Simulation summary

ωB97M-V//PBE0-D3(BJ) predicts that the gas-phase reaction TiCl3(OtBu) → TiCl3(OH) + Me2C=CH2 (remark: not checked against measurements) has an enthalpy of activation, ΔH‡, at T = 298 K for one step of 156.1 kJ/mol, a one-step activation free energy at 298 K and 1 bar of 153 kJ/mol, a one-step activation free energy at 500 K and 1 bar of 151 kJ/mol and a one-step activation free energy at 700 K and 1 bar of 150 kJ/mol.

RPBE gives F trapped at a vacancy in Ni (space group No. 225) (FM, equilibrium vacancies, p(HF) = p(H2) = 1 bar, compound formation neglected) (remark: not checked against measurements) a log10 of the equilibrium concentration of dissolved F in atoms per host atom at 100 °C of -46.4, a log10 of the equilibrium concentration of dissolved F in atoms per host atom at 400 °C of -26.9 and a log10 of the equilibrium concentration of dissolved F in atoms per host atom at 800 °C of -17.8.

a collision-limit estimate on PBE0-D3(BJ) gives the gas-phase reaction MoO2Br2 → MoO2Br + Br (remark: not checked against measurements) a log10 of the upper-bound first-order rate constant (s⁻¹) in the high-pressure limit at 200 °C of -21.2, a log10 of the upper-bound first-order rate constant (s⁻¹) in the high-pressure limit at 300 °C of -14.5 and a log10 of the upper-bound first-order rate constant (s⁻¹) in the high-pressure limit at 400 °C of -9.8.

rev-vdW-DF2//r2SCAN+rVV10 predicts that atomic H adsorbed on Si(100)-(2×1), with one Br on each dimer atom (θ = 0.85 nm⁻²) (remark: not checked against measurements; a bond of the surface opens) has a ΔE_ads (negative means binding) of -1.30 eV and an energy of adsorption from half an isolated H2 molecule of 1.12 eV.

transition-state theory on ωB97M-V//r2SCAN+rVV10 gives (cyclopentadienyl)tris(dimethylamido)hafnium adsorbed on amorphous HfO2 surface with an OH density of 6.7 nm⁻² (surface cell area 1.19 nm², p = 10 Pa) (remark: not checked against measurements; includes a rearrangement of the surface; one patch of a glass that a learned potential made) a log10 of the equilibrium fractional coverage of the molecular (non-dissociated) precursor state at 250 °C, ignoring its reactions of -2.4.

HISS gives an As dangling bond (backed by one As, one Ga and one In) near the interface of Al2O3 on As-terminated In0.5Ga0.5As(001) (1.4 Å into the In0.5Ga0.5As from interface 2, the lower As-terminated (001) face of In0.5Ga0.5As against Al2O3, total charge 0, reaction: among the atoms of As• + HF, a step that breaks As-H and forms As-H) (remark: one path at one site in one model; the dangling bond's spin starts on another atom; the products have a lower arrangement; not checked against measurements) an EFS − E(DB⁰) − E(HF, gas) of -1.52 eV.

RPBE on rescaled r2SCAN geometries predicts that N trapped at a vacancy of Al in AlNi (space group No. 221) (N coordinated by 2 Ni and 3 Al, one Ni displaced from its own site onto the Al sublattice, vacancy formation energy included, N supplied by NH3 with H2 released, removed Al referenced to elemental Al) (remark: not checked against measurements) has a solution energy without ZPE correction of 3.66 eV and a solution energy E_sol with r²SCAN ZPE of 3.26 eV.

scalar-relativistic r2SCAN predicts that an isolated Au⁰–Tl⁰ atom pair (lowest state identified, spin-unrestricted SCF) has a ⟨S²⟩(R = 0.45 Å) of 2.01, a ⟨S²⟩(R = 0.5 Å) of 1.00, a ⟨S²⟩(R = 0.6 Å) of 2.01, a ⟨S²⟩(R = 0.7 Å) of 2.01, a ⟨S²⟩(R = 0.8 Å) of 2.01 and a ⟨S²⟩(R = 0.9 Å) of 2.01.

rev-vdW-DF2 on r2SCAN+rVV10 geometries gives one W atom on free-standing pristine monolayer 1H-WS2 (remark: not checked against measurements; a trap on the path costs more to leave; assumes that the spin changes freely) a penetration barrier through the sheet from the landing site of 1.77 eV.

PBE0-D3(BJ)//ωB97X-D3(BJ) gives the gas-phase dissociation Sc(NH2)3 → Sc(NH2)2 + NH2 (remark: not checked against measurements) a bond dissociation energy (BDE) at 0 K of 4.22 eV.

r2SCAN with HSE06 band edges predicts that a S atom occupying a N lattice site (S_N) in BN (space group No. 216) (Δμi = 0 for all elements, relative to the elemental phases) (remark: not converged with the cell's size; not checked against measurements) has a defect formation energy at mid-gap of 6.01 eV and a q minimizing the formation energy E_f(q) at EF = Eg/2 above the VBM of 1 e.

rev-vdW-DF2 predicts that the fragmentation of adsorbed AlH(CH3)2Cl into AlH(CH3)Cl and CH3 adspecies on Al-terminated Al3Ta(110) (remark: this method puts whole depositions too far uphill) has a reaction energy with each species adsorbed separately of -0.33 eV.